nearest-neighbor O_Se–O_Se pair on opposite sides of a free-standing 2H-WSe2 monolayer by dielectric-dependent range-separated hybrid r2SCAN => most stable charge with Fermi level in mid gap 0.00 e, only stable charge 0.00 e